DFT results

formula & symmetry & expt. & functional & T$_c$ (aniso. Eliashberg) [K] \\
\hline
Ba2In3Ga & Cm & - & anisotropic Eliashberg theory in PBEsol & 0.0 \\
orthorhombic CoMoNb & Fmmm, orthorhombic & - & anisotropic Eliashberg theory in PBEsol & 5.2 \\
rhombohedral GaCuSr$_2$ & R3m, rhombohedral & - & anisotropic Eliashberg theory in PBEsol & 0.2 \\
B2 InPd & - & superconducting temperature = 0.7 K (B2) & anisotropic Eliashberg theory in PBEsol & 1.1 \\
cubic AlIrScLi & F-43m, cubic & - & anisotropic Eliashberg theory in PBEsol & 0.5 \\
cubic Cu$_3$Ca$_4$H$_{12}$ & Im-3m, cubic & - & anisotropic Eliashberg theory in PBEsol & 0.8 \\
epsilon-titanium hydride & I4/mmm, tetragonal & - & anisotropic Eliashberg theory in PBEsol & 0.0 \\
hexagonal RhYP & P6$_3$/mmc, hexagonal & - & anisotropic Eliashberg theory in PBEsol & 8.0 \\